DFT results

GaSb in F-43m (under (001)[110] shear, all other stress components relaxed) was studied in DFT-r2SCAN, where its shortest Ga-Sb distance (among the unstrained crystal's neighbours, at the highest stress) equals 2.58 Å and its longest Ga-Sb distance (among the unstrained crystal's neighbours, at the highest stress) equals 2.88 Å.